With r²SCAN, we obtain for Ni substituting for Cu in WPt9Cu2 [P4/mmm] (1 in 8) (remark: doubtful: two programs disagree under PBEsol) a net spin moment of the cell of 1.914 μB and a largest spin moment on one atom of 1.207 μB. With GGA-PBEsol, we obtain for barium-site yttrium in LiBa4Sb3O12 [Im-3m, no. 229] (substitution level 1/8) (remark: doubtful) a net spin moment of the cell of 0.320 μB and a largest spin moment on one atom of 0.013 μB. Calculations on oxygen-site nitrogen in FeVO4 (ferric vanadate) [I-4m2, no. 119] (substitution level 1/16) with DFT-LDA yield a net spin moment of the cell of 1 μB and a largest spin moment on one atom of 3.802 μB. With r2SCAN+rVV10, we obtain for a neutral lanthanum interstitial in cesium lanthanum lead fluoride CsLaPbF6 [P3, no. 143] (27 atoms/cell) (remark: doubtful) a net spin moment of the cell of 0.333 μB and a largest spin moment on one atom of 0.060 μB. With r2SCAN+D3(BJ), we obtain for niobium-site iridium in niobium vanadium oxide NbVO5 [Pnma, no. 62] (substitution level 1/4) a net spin moment of the cell of 2 μB and a largest spin moment on one atom of 0.843 μB. Calculations on molybdenum-site niobium in γ-sodium molybdate (substitution level 1/4) with TASK yield a net spin moment of the cell of 0.997 μB and a largest spin moment on one atom of 0.227 μB. With r²SCAN, we obtain for magnesium-site rhenium in wurtzite magnesium selenide [P6_3mc, no. 186] (substitution level 1/36) (remark: doubtful: two programs disagree under PBEsol) a net spin moment of the cell of 1 μB and a largest spin moment on one atom of 0.582 μB. Calculations on a neutral Bi vacancy in KBa2BiO [P4/mmm] (40-atom cell) with AM05 (remark: doubtful) yield a net spin moment of the cell of 0.244 μB and a largest spin moment on one atom of 0.002 μB. Calculations on selenium-site arsenic (site 2 of 4) in ordered Hf0.5Zr0.5SnSe4 [P-3m1, no. 164] (substitution level 1/24) with vdW-DF2 (remark: doubtful: the moment doesn't fit the electron count, so bands are partly filled on this k-mesh) yield a net spin moment of the cell of 0.750 μB and a largest spin moment on one atom of 0.105 μB. With HSE, we obtain for tellurium-site antimony (site 5 of 6) in magnesium cadmium telluride MgCd2Te3 [P3m1, no. 156] (substitution level 1/18) (remark: doubtful) a net spin moment of the cell of 0.002 μB and a largest spin moment on one atom of 0.004 μB. Calculations on Fe substituting for Mn in Mn2Cr3GaS8 [R-3m] (1 in 4) with r2SCAN+rVV10 yield a net spin moment of the cell of 1 μB and a largest spin moment on one atom of 4.234 μB. With vdW-DF2, we obtain for Ni substituting for Cr in Rb2CrH5 [P4/mmm] (1 in 4) (remark: not the ground state) a net spin moment of the cell of 10 μB and a largest spin moment on one atom of 3.034 μB.